* KYC8O8 (No. 124): DFT (r2SCAN) shear modulus G 33 GPa, elastic modulus (E) 80 GPa
* SbB3O6 (No. 5): r2SCAN+rVV10 shear modulus G 44 GPa, elastic modulus (E) 108 GPa
* Li2GeTe3 (No. 9): DFT (r2SCAN) shear modulus G 9 GPa, elastic modulus (E) 25 GPa
* CdSnGeAsP (No. 1): DFT (r2SCAN) shear modulus G 31 GPa, elastic modulus (E) 78.4 GPa
* CsSrH3 (No. 221): DFT (r2SCAN) shear modulus G 16 GPa, elastic modulus (E) 37 GPa
* Ti3PbC2 (No. 194): DFT (r2SCAN) shear modulus G 105 GPa, elastic modulus (E) 258 GPa
* Zn2SnS4 (No. 121): DFT (r2SCAN) shear modulus G 25 GPa, elastic modulus (E) 62 GPa
* AgI (No. 216): DFT (r2SCAN) shear modulus G 5 GPa, elastic modulus (E) 14 GPa [observed: AgI (β, P63mc): shear modulus 4.4 GPa, Young's modulus 12 GPa]
* Mn23FeO32 (No. 2): r2SCAN+U shear modulus G 51 GPa, elastic modulus (E) 136 GPa
* TbYAl (Pnma), no spin: DFT (r2SCAN) shear modulus G 30.4 GPa, elastic modulus (E) 77.2 GPa
* AuInTe2 (I-42m): r2SCAN+rVV10 shear modulus G 8.9 GPa, elastic modulus (E) 24 GPa
* TiPN3 (No. 15), spin-restricted: DFT (r2SCAN) shear modulus G 122 GPa, elastic modulus (E) 309 GPa
* Ni2PdP (No. 82): DFT (r2SCAN) shear modulus G 47 GPa, elastic modulus (E) 132 GPa
* chalcopyrite CdSnSb2: DFT (r2SCAN) shear modulus G 20 GPa, elastic modulus (E) 52 GPa
* MnAlB4 (P6/mmm): DFT (r2SCAN) shear modulus G 149 GPa, elastic modulus (E) 352 GPa
* B1 BaTe: DFT (r2SCAN) shear modulus G 18 GPa, elastic modulus (E) 45 GPa